Calculated properties

Compound & Symmetry & System & Functional & Remark & Effective defect formation energy in the stoichiometric compound at 300 °C [eV] \\
\hline
molybdenum disilicide & I4/mmm & V$_\text{Si}$ & RPBE & the same calculation in r2SCAN missed its lab check on diffusion in compounds; may not be converged with the cell's size & 2.11 \\